Relaxed structures from a DFT study of Al on Zr's site next to Ta on Hf's site in HfZrO4 (Pc); polar orthorhombic phase, Hf and Zr in alternate (001) planes

They can include metastable forms, forms that only their symmetry keeps from distorting, and reference structures, such as a clean host or a free molecule. Many lattices were held, and may come from another functional. Learned potentials proposed many of the starting structures, and made any amorphous part.

A supercell with the defect (1 Al, 23 Hf, 96 O, 1 Ta and 23 Zr atoms, charge +1, net moment 1 μB), relaxed in HSE06:
144
Lattice="-5.2731 -10.1022 5.0861 -5.25 5.0511 -10.1482 5.2808 -5.0511 -10.1641" pbc="T T T"
Al -0.389 -1.137 -17.526
O -1.403 -4.889 -16.476
O -1.432 0.123 -16.484
O -0.707 -2.189 -15.958
Hf -2.446 -6.248 -15.223
Hf 0.178 -3.852 -15.218
Hf -2.459 -1.202 -15.204
O -3.808 -5.232 -13.96
O -1.179 -4.879 -13.959
O -1.188 0.187 -13.962
O -3.804 -0.177 -13.946
O -1.886 -7.265 -13.462
O -4.527 -7.904 -13.445
O -4.541 -2.867 -13.433
O 0.718 -2.868 -13.422
O -1.91 -2.188 -13.423
Zr -2.769 -8.93 -12.687
Zr -5.399 -6.247 -12.686
Zr -0.129 -6.226 -12.68
Zr -2.772 -3.874 -12.679
Zr 2.495 -3.868 -12.682
Zr -0.148 -1.19 -12.688
Zr -2.752 1.182 -12.708
O -4.168 -10.322 -11.581
O -1.426 -9.949 -11.429
O -4.032 -5.235 -11.4
O 1.238 -5.231 -11.406
O -1.402 -4.875 -11.403
O 3.879 -4.87 -11.383
O -4.038 -0.118 -11.396
O -1.412 0.206 -11.396
O -3.354 -7.937 -10.874
O -5.993 -7.279 -10.9
O -0.719 -7.264 -10.89
O -3.351 -2.82 -10.89
O 1.911 -2.843 -10.896
O -5.98 -2.196 -10.877
O -0.72 -2.182 -10.866
O -3.332 2.305 -10.817
Hf -2.461 -11.292 -10.172
Hf -5.085 -8.972 -10.207
Hf 0.202 -3.873 -10.152
Hf -5.113 1.186 -10.171
Hf 0.204 -8.91 -10.136
Hf -2.44 -6.245 -10.145
Hf 2.899 -6.232 -10.091
Hf -5.066 -3.867 -10.144
Hf -2.442 -1.155 -10.124
O -3.83 -10.281 -8.953
O -1.178 -9.932 -8.903
O -3.805 -5.22 -8.881
O 1.503 -5.213 -8.882
O -6.427 -4.871 -8.864
O -1.168 -4.879 -8.885
O -3.802 -0.018 -8.871
O -6.411 0.207 -8.868
O -1.162 0.183 -8.875
O 4.227 -4.978 -8.816
O -1.92 -12.287 -8.382
O -4.558 -7.924 -8.37
O 0.744 -7.897 -8.357
O -1.911 -7.241 -8.359
O 0.719 -2.873 -8.357
O -4.527 -2.823 -8.381
O -7.174 -2.174 -8.362
O -7.18 -7.224 -8.335
O 3.439 -7.244 -8.273
O -1.928 -2.162 -8.349
O -4.692 2.499 -8.303
Zr -0.151 -11.297 -7.605
Zr -2.788 -8.924 -7.637
Zr 2.49 -8.92 -7.591
Zr -5.391 -6.255 -7.611
Zr -0.144 -6.232 -7.595
Zr -2.774 -3.86 -7.605
Zr 2.509 -3.865 -7.6
Zr -8.057 -3.849 -7.612
Zr -5.41 -1.185 -7.584
Zr -0.13 -1.2 -7.616
Zr -2.731 1.19 -7.533
O -4.045 -10.276 -6.362
O 1.211 -10.277 -6.336
O -1.419 -9.92 -6.342
O -9.282 -5.277 -6.346
O -4.067 -5.209 -6.328
O 1.202 -5.227 -6.321
O -6.736 -4.917 -6.301
O -1.425 -4.868 -6.324
O -4.05 -0.16 -6.332
O -1.409 0.167 -6.331
O -8.638 -2.836 -5.853
O -0.722 -12.318 -5.816
O -3.378 -7.883 -5.829
O 1.902 -7.912 -5.799
O -0.725 -7.254 -5.805
O -6.016 -7.22 -5.752
O 1.916 -2.851 -5.803
O -3.354 -2.837 -5.809
O -5.993 -2.231 -5.824
O -0.715 -2.197 -5.802
O -3.352 2.176 -5.779
Hf -2.438 -11.287 -5.084
Hf -5.076 -8.931 -5.074
Hf 0.174 -8.931 -5.073
Ta -7.71 -6.204 -5.097
Hf -2.448 -6.232 -5.066
Hf 0.178 -3.87 -5.066
Hf -2.454 -1.18 -5.06
Hf 0.194 -14.01 -5.044
Hf -5.058 -3.862 -5.042
O -8.855 -5.093 -3.989
O -3.817 -10.272 -3.83
O -1.192 -9.936 -3.809
O -3.778 -5.211 -3.795
O -6.377 -4.955 -3.835
O -1.17 -4.879 -3.796
O -3.823 -0.177 -3.801
O -1.191 0.184 -3.807
O -7.328 -7.216 -3.362
O -1.915 -12.31 -3.304
O -4.578 -7.913 -3.29
O -1.922 -7.242 -3.281
O -4.541 -2.865 -3.263
O 0.727 -2.865 -3.266
O -1.916 -2.187 -3.298
Zr -0.153 -1.182 -2.551
Zr -2.781 -8.925 -2.535
Zr -5.386 -6.233 -2.519
Zr -0.146 -6.247 -2.528
Zr -2.768 -3.847 -2.51
O -4.047 -10.276 -1.265
O -1.418 -9.921 -1.248
O -4.063 -5.22 -1.249
O -1.41 -4.87 -1.236
O -6.038 -7.3 -0.799
O -0.733 -2.225 -0.781
O -3.375 -7.882 -0.744
O -3.331 -2.848 -0.681
Hf -2.447 -11.282 0.011
Hf -5.086 -8.926 0.001
Hf -2.457 -6.234 0.014
O -3.829 -10.269 1.252
O -3.814 -5.22 1.274
O -4.56 -7.908 1.765
